Simulation summary

- H<sub>2</sub>O on the clean C(100) (2×1) surface, dimers symmetric, coverage 0.99 per nm², reacted: split into OH (on C) and H (on C), 1 O-H bond opened: RPBE-D3//r2SCAN+rVV10 (remark: the same calculation in r2SCAN+rVV10 missed its lab check; other products may be lower) E<sub>ads</sub> for reactive adsorption from the gas phase (negative if exothermic) -3.04 eV
- OH-terminated amorphous HfO<sub>2</sub> (6.7 OH nm⁻²), surface Hf atom (bonded to 7 O; 2.5 Å below the adsorbate-free surface's top heavy atom) beside intact adsorbed AlMe3, coverage 0.84 × 10¹⁴ cm⁻²: r2SCAN ΔSCF on r2SCAN+rVV10 geometries (remark: its lab check passed, but had no case like this; one small patch, and a learned potential made the glass; a bond of the surface opens; less sure for a transition metal in a compound) Hf 4f7/2 binding energy shift relative to the substrate peak 0.62 eV, ΔBE_initial(Hf 4f7/2) vs. substrate peak 0.46 eV, final-state (screening) contribution to the Hf 4f7/2 binding energy shift from the substrate line 0.16 eV
- clean TiN(100), reaction [C5H7O2]* + Ru(tmm)(CO)3 → [C5H7O2]Ru(tmm)(CO)2* + CO (Ru(tmm)(CO)3 = tricarbonyl(trimethylenemethane)ruthenium) at a full inhibitor layer of acetylacetone (enol) (bound by Hacac → C5H7O2* + ½ H2; 3.4 per nm²), less one molecule per cell,, 1.78 nm² slab cell, gas phase at 10 Pa: transition-state theory on optB88-vdW//r2SCAN+rVV10 (remark: not checked against measurements; a structure isn't fully relaxed; from a constrained structure, not a true saddle; its electronic state is in doubt; with estimated vibrations) Arrhenius activation energy of the reaction from the adsorbed state at 250 °C 2.28 eV, log10 of the surface reaction rate constant relative to the adsorbed state, k in s⁻¹, T = 250 °C -10.9
- transition state of the gas-phase reaction Ru(C2H5)Cp(CO)2 + C6H5OH → Ru(OC6H5)(C2H5)(CO)2 + CpH, singlet path; second reactant: a molecular model of a phenolic hydroxyl; surface modeled: an oxidised carbon mask, or a resist: ωB97X-D3(BJ) bond-forming H···C distance 1.30 Å, Mayer bond order of the incipient H···C bond 0.57
- oxygen vacancy (V_O) close to the interface between amorphous HfO<sub>2</sub> and amorphous InGaZnO<sub>4</sub>, 2.4 Å from interface 1 in a-InGaZnO<sub>4</sub>, coordinated by 1 Ga, 2 In and 1 Zn, E<sub>F</sub> at the a-InGaZnO<sub>4</sub> VBM, chemical potential referenced to O<sub>2</sub> molecules: r2SCAN (remark: one site in one model; includes a wider rearrangement of the stack; not checked against measurements) E<sub>form</sub>(q = +1) 2.03 eV, E<sub>form</sub>(q = 0) 3.56 eV
- bare WC(0001), ending in W, reaction Ru(EtCp)2 → C14H17Ru* + H* (by C-H scission; Ru(EtCp)2 = bis(ethylcyclopentadienyl)ruthenium) at a full inhibitor layer of aniline (bound by aniline → C6H6N* + ½ H2; 3.4 per nm²), 0.88 nm² cell, gas at 10 Pa: transition-state theory on r2SCAN+rVV10 (remark: not checked against measurements; an unconfirmed saddle; crowded by its periodic images; other bonds change too; with estimated vibrations) Arrhenius activation energy of the reaction from the adsorbed state at 250 °C 1.26 eV, log10(A / s⁻¹) for the reaction from the adsorbed state at 250 °C 13.4, log10 of the surface reaction rate constant relative to the adsorbed state, k in s⁻¹, T = 250 °C 1.3
- atomic H on NH-precovered Mo(110) (7.1 NH/nm²), lateral cell area: 1.12 nm²: rev-vdW-DF2 (remark: the layer has a lower arrangement that the search missed; the search may have missed a lower arrangement of the layer) d<sub>min</sub>(H–Mo), adsorbate H to surface Mo 1.93 Å
- ZrSn<sub>2</sub> in Fddd, structure optimized with r2SCAN, axes chosen so that c > b > a: LAK + Boltzmann transport with a constant relaxation time (remark: the same calculation in r2SCAN missed its lab check on Hall coefficients for a constant mean free path; the mean Hall coefficient's sign depends on the scattering that is assumed) ordinary R<sub>H</sub> (B ∥ a, B → 0, 295 K) -0.828 ×10⁻¹⁰ m³/C, low-field ordinary Hall constant at 295 K for a field applied along the b direction (positive if hole-like) -1.51 ×10⁻¹⁰ m³/C, initial slope dρ_H/dB of the ordinary Hall resistivity at 295 K for B ∥ c (negative if electron-like) -1.61 ×10⁻¹⁰ m³/C, low-field ordinary Hall constant at 295 K, averaged over field directions (positive if hole-like) -1.32 ×10⁻¹⁰ m³/C
- pristine monoclinic ZrO<sub>2</sub>(-111), surface Zr atom (bonded to 6 O, and to Cl of the adsorbate; 1.3 Å below the adsorbate-free surface's top heavy atom; one of 4 alike) beside reacted SiHCl3 (split into Cl2HSi (on O and Zr) and Cl (on Zr)), coverage 0.75 × 10¹⁴ cm⁻²: PBEsol ΔSCF on r2SCAN+rVV10 geometries (remark: its lab check passed, but had no case like this; its calibration, in a metal, may not carry over; other products may be lower; less sure for a transition metal in a compound) E<sub>B</sub>(Zr 3d5/2) (adsorbate-free surface E<sub>vac</sub> = 0, calibrated to one experimental line) 186.50 eV
- InGaZnO<sub>4</sub> (amorphous, quench rate = 270 K/ps), In atom (bonded to 5 O; to 4 O without the defect; 2.86 Å from the defect) at interstitial H (charge -1; as a hydroxyl; nearest metals Ga at 2.3 Å, Ga at 2.6 Å, In at 2.9 Å, Ga at 2.9 Å and Zn at 3.0 Å): LAK on r2SCAN geometries (remark: such values missed their lab check, which had only other elements; a learned potential made the glass; metals trap two of the electrons, and in HSE06 such forms are almost never as stable as charge +1; includes a lasting rearrangement of the glass) QCC C_Q for In-115 192 MHz
- w-AlN:Gd with Gd at 8.33% of cation sites, (0001) growth plane, -2% biaxial strain, disorder represented by a single quasi-random Al<sub>44</sub>Gd<sub>4</sub>N<sub>48</sub> supercell: LDA (remark: not checked against measurements) ε<sub>⊥</sub>^S (static, E ⊥ c) 8.69, c-axis static dielectric constant, strain-clamped 10.26
- gaseous La(SH)3⁻, doublet, anion of: tris(sulfanyl)lanthanum: ωB97X-D3(BJ) shortest La–S bond length (central atom to ligand) 2.749 Å, longest center-to-ligand La–S distance 2.760 Å, smallest angle between two La–S bonds at the same La atom 110 °, widest angle at lanthanum between two La–S bonds 121 °
- the reaction MoO2I* → MoO2* + I* on Si-terminated Mo3Si(110): RPBE//rev-vdW-DF2 (remark: this method puts whole depositions too far uphill) reaction energy at infinite separation of the adsorbed species -0.22 eV
- Si in Fd-3m, ordered alloy with As on 1 of 32 Si sites, neutral Si31As cell of symmetry I-43m, in shear on (111) along [11-2], other stresses relaxed: r2SCAN length of the most stretched Si–As bond at 17.5% shear strain 2.451 Å, length of the most stretched Si–As bond at 21% shear strain 2.460 Å, length of the most stretched Si–As bond at 24.5% shear strain 2.469 Å, length of the most stretched Si–As bond at 28% shear strain 2.479 Å, length of the most stretched Si–As bond at 31.5% shear strain 2.491 Å, length of the most stretched Si–As bond at 35% shear strain 2.498 Å
- Ag_1 on clean TaC(100), not reacted with the substrate: r2SCAN+rVV10 (remark: this method missed its lab check) binding energy relative to the free atom (positive = bound) 1.82 eV
- ZrPdGe in Pnma, after r2SCAN structural relaxation, unit cell with b < a < c: r2SCAN + SOC (remark: its Fermi surface is small, so slight doping could change this greatly) areal ballistic conductance for transport normal to the (111) plane 0.0452 ×10¹⁵ S/m²
- surface reaction CH<sub>2</sub>N(a) → CH<sub>2</sub>(a) + N(a) on the Si termination of HfSi(210) (unit cell axes b < c < a): optB88-vdW//rev-vdW-DF2 (remark: the same calculation in rev-vdW-DF2 missed its lab check) transition-state energy relative to the adsorbed reactant 1.65 eV
- ZrO<sub>2</sub> (polar orthorhombic, No. 29) doped with La and Ta on 12.5% and 12.5% of the cation sites respectively, no applied stress, Zr<sub>24</sub>La<sub>4</sub>Ta<sub>4</sub>O<sub>64</sub> quasirandom supercell (one configuration), homogeneous reversal via polar-spacer layer interchange: r2SCAN+rVV10 (remark: this method missed its lab check; the polar phase is strongly distorted; real films switch at far lower fields) intrinsic coercive field from max. dE/dP along the path, forward switching 3.8 MV/cm, E<sub>c</sub>,int from the path's maximum slope, backward direction 6.0 MV/cm
- Al3Li in Pm-3m, 0.2 at.% excess Li: RPBE + dilute-defect thermodynamics (remark: the same calculation in r2SCAN missed its lab check on diffusion in compounds) Q<sub>eff</sub> (E<sub>f</sub> + E<sub>m</sub>) for diffusion via Al vacancies at 300 °C 1.48 eV, effective activation energy for diffusion via the Al antisite-vacancy pair at 300 °C (formation + migration) 2.02 eV, effective activation energy for diffusion via the Li antisite-vacancy pair at 300 °C (formation + migration) 1.65 eV, Q<sub>eff</sub> for diffusion via divacancies at 300 °C, E<sub>f</sub> + E<sub>m</sub> 1.89 eV, Arrhenius activation energy of diffusion by Al interstitials at 300 °C, including defect formation and migration 2.27 eV, Arrhenius activation energy of diffusion by Li interstitials at 300 °C, including defect formation and migration 2.15 eV
- second transition state in the aqueous cleavage of the Si-H bond of Si(AsH2)(SiH3)(OH)-H (a cluster model of silicon with arsenic) by water, 3 further explicit waters, in pure water, associative path; at this point: Si-H breaks and H transfer: ωB97M-V/SMD//B3LYP-D4 Si(central)–H(leaving) Wiberg index 0.39, charge of the central Si in Knizia's intrinsic atomic orbital scheme 1.07 e, q<sub>IAO</sub>(leaving H) -0.30 e
- CSL Σ5 symmetric tilt grain boundary on (310), tilt axis [001], in fcc Ir: RPBE (remark: the same calculation in r2SCAN missed its lab check) σ<sub>GB</sub> (grain boundary energy) 1.519 J/m²
- wurtzite GaN in P63mc, interstitial Ni, charge +2, 2 unpaired electrons, no free-carrier scattering, 1e20 defects/cm³, 300 K, relaxation-time approximation: r2SCAN + T-matrix and Boltzmann transport (remark: this method missed its lab check on dopants that give free carriers; the defect's scattering is probably a little low; leaves out scattering by the defect's spin or reorientation) phonon frequency at 50% cumulative lattice thermal conductivity 2.0 THz, mean free path below which phonons carry 50% of the heat 1000 nm
- reaction OsO<sub>2</sub>F<sub>2</sub>(g) + e⁻ → OsO<sub>2</sub>F⁺(g) + F(g) + 2e⁻: PBE0-D3(BJ)//ωB97X-D3(BJ) (remark: not checked against measurements) thermodynamic threshold (T = 0 K) 13.63 eV
- 3C-SiC in F-43m, C-site Er, defect charge +3, off-center Er resembling an interstitial next to a vacancy, scattering by free carriers excluded, 1e20 defects per cm³: PBEsol (partly with r2SCAN force constants) + T-matrix and Boltzmann transport (remark: the same calculation in r2SCAN missed its lab check on dopants that give free carriers; may not be converged in the phonon mesh; from a small supercell, whose images affect the defect strongly) lattice thermal conductivity at 300 K with defect scattering from the mass difference only 160 W/m-K
- layered hexagonal (held flat) AlN with B on 4.17% of the cation sites, clamped to the wurtzite phase's (0001) plane at -2% biaxial strain, one quasi-random Al46B2N48 cell: r2SCAN+rVV10 effective coordination number around Al 3.3, mean Al bond length 1.774 Å, effective coordination number around B 3.0, mean B bond length 1.462 Å, effective coordination number around N 3.1, mean N bond length 1.744 Å
- amorphous In-Ga-Zn-O (In:Ga:Zn = 1:1:4), In atom (bonded to 5 O at 2.04 to 2.19 Å), undefected host, quenched structure no. 3: r2SCAN (remark: such values missed their lab check, which had only other elements; a learned potential made the glass) QCC C_Q for In-115 254 MHz, EFG asymmetry parameter η 0.56
- gas-phase reaction NbO(OEt)3 → NbO(OEt)2 + OEt: a collision-limit estimate on PBE0-D3(BJ) (remark: not checked against measurements) log10 of the upper limit to the high-pressure-limit rate constant (s⁻¹) at 200 °C -27.7, log10 of the upper limit to the high-pressure-limit rate constant (s⁻¹) at 300 °C -19.4, log10 of the upper limit to the high-pressure-limit rate constant (s⁻¹) at 400 °C -13.6
- bare W(110) slab, reaction Hf(NMe2)4 → C8H23HfN4* + H* (by C-H scission; Hf(NMe2)4 = tetrakis(dimethylamido)hafnium) at a full inhibitor layer of benzotriazole (bound by benzotriazole → C6H5N3*; 2.0 per nm²), slab cell with a surface area of 1.48 nm²: rev-vdW-DF2//r2SCAN+rVV10 (remark: not checked against measurements) transition-state energy relative to the separated reactants -0.08 eV, activation energy E<sub>a</sub> referenced to the adsorbed state 0.86 eV, ΔE‡ shift of the TS level by the inhibitor (inhibited − uninhibited, best site on each) 2.96 eV, reaction energy from the separated reactants to the adsorbed products -0.47 eV
- zincblende SiGe, vacancy-fluorine pair (V<sub>Ge</sub>–F<sub>i</sub>), ordered alloy phase, net charge -2, electron spin 1/2, defect symmetry ≈ Cs: DD-PBE0 on HSE06 geometries spin population summed over all F atoms 0.02 electrons, spin population summed over all Ge atoms 0.59 electrons, spin population summed over all Si atoms 0.39 electrons
- beta-Si<sub>3</sub>N<sub>4</sub> (0001) surface, 6.0 NH<sub>2</sub>/nm² + 6.0 NH/nm², reaction N-H* + SiH3(NiPr2) → N-SiH3* + HNiPr2 (first ligand exchange), lateral cell area of 1.50 nm²: ωB97M-V//r2SCAN+rVV10 (remark: not checked against measurements) adsorption energy before reaction (negative if bound) -0.60 eV, ΔE<sub>rxn</sub> from the separated reactants to the separated products -0.43 eV, E(adsorbed products) − E(separated reactants), before desorption -0.76 eV, desorption energy E<sub>des</sub> (gaseous product) 0.33 eV
- decomposition of surface-bound CH<sub>3</sub>N(CH<sub>2</sub>)CH<sub>3</sub> to surface-bound CH<sub>3</sub>N(CH)CH<sub>3</sub> and hydrogen adatom on Rh(111): rev-vdW-DF2 (remark: this method missed its lab check) transition-state energy relative to the adsorbed reactant 0.40 eV
- MgCp2 adsorbed on bare cubic TaN(100), distorted, adsorbed as the whole molecule, 0.65 per square nanometre: rev-vdW-DF2 (remark: partly dissociated, with a bond stretched by over 18%; the thin slab distorts; the surface is metastable, as it has a lower form) d<sub>min</sub>(Mg_ads-N_surf) 2.08 Å